DFT results

Within r2SCAN meta-GGA, a zinc-on-gold substitution in Au2In2Pd3 (R-3m) (1 of 8 replaced) is found to have a lattice constant a of 4.540 Å, a lattice constant c of 20.39 Å, a mean distance from the doped site to its 11 nearest neighbours of 2.844 Å and a change in volume per atom of -0.750 %. Within HSE06 hybrid DFT, an arsenic-on-silicon substitution (4-fold site) in RuSi3Sr (I4mm) (1 of 27 replaced) is found to have a density of states within about 0.4 eV of the Fermi level of 0.401 states/eV per atom. A (100)-oriented surface of Cl4K2Ni (I4/mmm) (slab thickness = 11.8 Å) was studied in DFT (PBEsol) (remark: doubtful: the cells may be in different spin or electronic states, so their differences needn't come from the stated change), where its theoretical band gap equals 0.00 eV. A (001)-oriented surface of GaNiYb (Pnma) (slab thickness = 11.0 Å) was studied in r2SCAN meta-GGA, where its work function equals 2.68 eV. Within HSEsol+SOC, O3ReSr (C2/m) is found to have a theoretical smallest direct gap of 1.740 eV and a hole mass (harmonic mean over directions) of 2.327 m_e. Within r2SCAN+D4, a (11-20)-oriented surface of B8 AlP (slab thickness = 5.4 Å) is found to have a density of states within about 0.4 eV of the Fermi level of 0.304 states/eV per atom. Within DFT (PBEsol), a lead-on-gallium substitution in CaGa2Mg (P4/mmm) (1 of 16 replaced) is found to have a density of states within about 0.4 eV of the Fermi level of 0.354 states/eV per atom. Within DFT-LDA, a (110)-oriented surface of GaMnRh2 (Fm-3m) (slab thickness = 10.6 Å) (remark: doubtful: it includes the strain energy of another functional's geometry) is found to have a surface energy of 2.47 J/m2. Within DFT (PBEsol), Ca4IrPtRh2Si4 (Pm) is found to have a formation energy of -0.85 eV/atom. Within SOGGA11, neutral interstitial oxygen in Cu15Ni (P-6m2) (Cu-rich environment, 48 atoms per supercell) (remark: doubtful: it includes the strain energy of another functional's geometry) is found to have a formation energy of 1.40 eV. An antimony-on-tantalum substitution (site 2 of 2) in MoSe8Ta2W (P3m1) (1 of 6 replaced) was studied in r2SCAN+D3(BJ), where its density of states within about 0.4 eV of the Fermi level equals 0.307 states/eV per atom. A (101)-oriented surface of Al2Co5Ti3 (P4/mmm) (slab thickness = 11.4 Å) was studied in r2SCAN meta-GGA (remark: doubtful), where its work function equals 3.73 eV.